DFT results

Task: estimate the DFT-HSE06 result for In replacing Sn in SnPt3La2 (P6_3/mmc) (1 in every 6 substituted).
Answer: density of states within about 0.4 eV of the Fermi energy 0.550 states/eV per atom

Task: estimate the DFT (LDA) result for a neutral Mo monovacancy in Mo2TiWS8 (Imm2) (24-atom simulation cell) (remark: doubtful: the cell, or its vacuum, may be too small for this result).
Answer: density of states within about 0.4 eV of the Fermi energy 0.466 states/eV per atom

Task: estimate the DFT-PBEsol result for the (100) surface of EuPtGe3 (I4mm) (6.7 Å film).
Answer: magnetization M 1.38 μB/atom

Q: What does DFT-HSE06 give for RhFe4Zr5(1 0 1) surface (P4/mmm) (t_film = 6.2 Å) (remark: doubtful: it includes the strain energy of another functional's geometry)?
A: The surface energy is 1.85 J/m^2.

Q: What does HISS give for InPd2SrSi(1 0 0) surface (P4/nmm) (t_film = 4.3 Å) (remark: doubtful)?
A: The E_vac − EF is 3.33 eV.

Q: What does vdW-DF2 give for a film, in (11-20) orientation, of FePtO2 (~8 Å thick, indexed on the ordered crystal's axes, outermost Fe replaced by Cr)?
A: The density of states within about 0.2 eV of the Fermi energy is 0.707 states/eV per atom, the degree of spin polarisation around EF is -34.46 % and the largest atomic spin magnetic moment is 2.657 μB.

Q: What does DFT-r2SCAN give for a neutral Cu vacancy (site 1 of 2) in SrCu3O4 (P4/mmm) (32-atom cell, from the pure elements)?
A: The E_form is 2.06 eV.

Task: estimate the DFT-r2SCAN result for Cu4ScLa (P6/mmm).
Answer: volume 18.0 Å^3/atom

Task: estimate the DFT-PBEsol result for SnAg3(1 0 0) surface (Imm2) (t_film = 4.7 Å).
Answer: density of states within about 0.2 eV of the Fermi energy 0.238 states/eV per atom

Task: estimate the DFT-PBEsol result for Ga2Al2InIrNd (P-4m2).
Answer: magnetization M 0.48 μB/atom

Task: estimate the DFT-r2SCAN result for Sn replacing Al (8-fold site) in Al4ScY3 (P4/mmm) (1 in every 16 substituted).
Answer: substitution energy E_sub -0.23 eV

Q: What does SevenNet-l3i5 (machine-learned potential) give for PtCoFe2La2B4 (C222)?
A: The vt (polycrystal) is 2.518 km s⁻¹ and the ΘD (elastic) is 342.5 K.